* an intermediate of the gas-phase oxidative addition CuCl + SiH2Cl2 → Cu(SiH2Cl)Cl2, singlet, with both the old and the new bonds, off the path: PW6B95-D3(BJ)//ωB97X-D3(BJ) (remark: not checked against measurements) H(298 K) − ΣH(free reactants, 298 K) -83.3 kJ mol⁻¹
* the reaction Ti(CH3CH(CH3)O)4(NH2)* → Ti(CH3CH(CH3)OH)(CH3CH(CH3)O)3(NH)* on N/Ti-terminated TiN(100): harmonic transition-state theory on optB88-vdW//rev-vdW-DF2 (remark: the same calculation in rev-vdW-DF2 missed its lab check on barriers) log10 of the forward rate constant in s⁻¹ at 200 °C -3.1, log10 of the forward rate constant in s⁻¹ at 300 °C -0.2, log10 of the forward rate constant in s⁻¹ at 400 °C 1.8, log10 of the reverse rate constant in s⁻¹ at 300 °C 10.8